Simulation summary

AlInN2 (P-4m2) | PBEsol0 (remark: doubtful: it includes the strain energy of another functional's geometry) | AlN–InN mixing energy (F-43m endmembers as reference): 56.53 meV per atom